Y2MoO6 in P42/mnm; the RPA on a reaction (on r2SCAN's orbitals, with some energies from r2SCAN) (remark: from its rivals); mean voltage with Li down to 0.05 V by the RPA 1.62 V
CuTa2S4 in P3m1; the RPA on a reaction (on r2SCAN's orbitals, with some energies from r2SCAN+rVV10) (remark: from its rivals); mean voltage with Li down to 0.05 V by the RPA 1.39 V
Ti3S4 in C2/m; the RPA on a reaction (on r2SCAN's orbitals, with some energies from r2SCAN) (remark: from its rivals); mean voltage with Li down to 0.05 V by the RPA 0.92 V
ZrTaSe4 in P2/m; the RPA on a reaction (on r2SCAN's orbitals, with some energies from r2SCAN+rVV10) (remark: from its rivals); mean voltage with Li down to 0.05 V by the RPA 1.29 V
NiMn2S4 in Imma, reaction: anode_Li; the RPA on a reaction (on r2SCAN's orbitals, with some energies from r2SCAN) (remark: from its rivals); mean voltage with Li down to 0.05 V by the RPA 1.73 V
Mn3FeS6 in R-3; the RPA on a reaction (on r2SCAN's orbitals, with some energies from r2SCAN) (remark: from its rivals); mean voltage with Li down to 0.05 V by the RPA 1.66 V
Ni3FeS4 in P-43m; the RPA on a reaction (on r2SCAN's orbitals, with some energies from r2SCAN) (remark: from its rivals); mean voltage with Li down to 0.05 V by the RPA 1.99 V
ZrTa2Se6 in C2/m; the RPA on a reaction (on r2SCAN's orbitals, with some energies from r2SCAN+rVV10) (remark: from its rivals); mean voltage with Li down to 0.05 V by the RPA 1.36 V
Cu4MnS4 in I-42m; the RPA on a reaction (on r2SCAN's orbitals, with some energies from r2SCAN) (remark: from its rivals); mean voltage with Li down to 0.05 V by the RPA 1.57 V